Computed values

a (11-20)-oriented LaYAsSb surface (#160) (8.6 Å thick layer) was studied in HSE06, where its calculated band-gap energy equals 0.29 eV.
a (0001)-oriented Rh3In4 surface (#166) (21.7 Å thick layer) was studied in r2SCAN, where its calculated band-gap energy equals 0.00 eV.
Within LDA+U, Ca3Nb2O8 (#12) is found to have a calculated band-gap energy of 3.95 eV.
Within HSE06, a (100)-oriented Y4ZnGa3 surface (#44) (7.9 Å thick layer) is found to have a calculated band-gap energy of 0.00 eV.
a (010)-oriented ordered Ba0.5Sr0.5Ge surface (#26) (12.5 Å thick layer) was studied in HSE06, where its calculated band-gap energy equals 0.00 eV.
A (11-20) film of PtNiO2 (about 7 Å thick (on the ordered crystal's own axes), with Hg for the outermost Ni) was studied in HSE06, where its calculated band-gap energy equals 0.00 eV.
A (11-20) film of Fe6Co (about 10 Å thick ({321} on the underlying cubic axes), with Mn for the outermost Fe) was studied in HSE12s, where its calculated band-gap energy equals 0.00 eV.
Within PBEsol, ordered SrS0.25Se0.75 (#65) is found to have a calculated band-gap energy of 2.09 eV.
Within r2SCAN, the (001) surface of Ti5VGa6 (Immm) (17.5 Å film) is found to have a calculated band-gap energy of 0.00 eV.
a (100)-oriented SrCo2Ga2 surface (#129) (4.2 Å thick layer) was studied in HISS, where its calculated band-gap energy equals 0.00 eV.
CaScBi2 (#166) was studied in HSE06, where its calculated band-gap energy equals 0.00 eV.
Within GW (G₀W₀@r2SCAN), a two-dimensional structure of GeBiTe3 (#162) (N = 3 layers) is found to have a calculated band-gap energy of 1.25 eV.
Within PBEsol, a (100)-oriented CuSbSe surface (#31) (9.6 Å thick layer) is found to have a calculated band-gap energy of 0.00 eV.
Within N12-SX, the (001) surface of KBr3 (P-1) (7.0 Å film) is found to have a calculated band-gap energy of 3.33 eV.
ScZr3S (Pm-3m) was studied in AM05, where its calculated band-gap energy equals 0.00 eV.
Within SCAN, Rh3CoAl4 (P4/mmm) is found to have a calculated band-gap energy of 0.00 eV.
Y2ZnIn (#225) was studied in LDA, where its calculated band-gap energy equals 0.00 eV.
ordered Cu2ZnSi0.5Ge0.5S4 (#5) was studied in sX-LDA, where its calculated band-gap energy equals 2.18 eV.
Within r2SCAN, the (101) surface of Zr4NiAg (P4/mcc) (8.2 Å film) is found to have a calculated band-gap energy of 0.00 eV.
Within HSE06, Pd3Te2 (#72) is found to have a calculated band-gap energy of 0.00 eV.
The (100) surface of Ti2Ni2CuAl5 (P4/mbm) (8.7 Å film) was studied in HSE06, where its calculated band-gap energy equals 0.00 eV.
Within HSE06@PBE, ordered MoSe0.75Te1.25 (#8) is found to have a calculated band-gap energy of 1.02 eV.
The (11-20) surface of La2AsSb (P63/mmc) (11.0 Å film) was studied in HSE06 (remark: doubtful: the gap is so narrow that the bands may be crossed or inverted), where its calculated band-gap energy equals 0.04 eV.
ordered Hf0.75Zr0.25Si2 (#8) was studied in r2SCAN, where its calculated band-gap energy equals 0.00 eV.